Ge4SSe2Te in Pm by rev-vdW-DF2 -> ΔHf -0.2 eV/atom
Al2AsIn3Sb4 in R3m by LAK (remark: doubtful: it includes the strain energy of another functional's geometry) -> ΔHf -0.3 eV/atom
C2SiTi in P63mc by PET-OMat-S (machine-learned potential) -> ΔHf -0.1 eV/atom
Lu3S4Zr in Pm-3m by GGA-PBE -> ΔHf -1.7 eV/atom
HfMo2N3 in C2/m, C2/m-ordered, unlike-pair fraction 33% by WC (remark: doubtful: it includes the strain energy of another functional's geometry) -> ΔHf -0.9 eV/atom
Br4Cs3La3Si2 in Cc by GGA-PBE -> ΔHf -1.1 eV/atom
ordered SnSe0.5S1.5 in R-3m by r²SCAN -> ΔHf -0.5 eV/atom
BCd2LaRu2 in P4/mmm by r²SCAN -> ΔHf -0.2 eV/atom
AlAsGa2P2 in I-4m2 by MACE-MPA-0 (machine-learned potential) -> ΔHf -0.5 eV/atom
Fe2PdPt in P3m1 by PET-OMat-S (machine-learned potential) -> ΔHf 0.0 eV/atom
CNb in P-6m2 by GGA-PBE -> ΔHf -0.2 eV/atom; vs experiment: CNb (Fm-3m): formation enthalpy -140.7 kJ/mol, or -0.7291 eV/atom (298 K)
GeHf2O6 in C2 by GGA-PBEsol -> ΔHf -2.7 eV/atom
KNb2O6Sc in P4/mmm by GGA-PBE -> ΔHf -2.5 eV/atom
HfO7Pb3Sn in I4mm by GGA-PBEsol -> ΔHf -1.9 eV/atom
AgAlAs2Ca in Pmmm by GGA-PBE -> ΔHf -0.1 eV/atom
MoRu3Ti2 in P4/mmm by RPBE (remark: doubtful: it includes the strain energy of another functional's geometry) -> ΔHf -0.4 eV/atom